DFT results

formula & case & theory & remark & transition level above valence band of amorphous HfO2 (+2/+1) [eV] & transition level above valence band of amorphous HfO2 (+1/0) [eV] \\
\hline
an O vacancy with added 2 H near the interface of amorphous HfO2 on amorphous SiO2 & 0.8 Å into the amorphous SiO2 from interface 1 & HISS & one site in one model; a metastable level in HSE06; the same calculation in HSE06 missed its lab check & 5.32 & 1.82 \\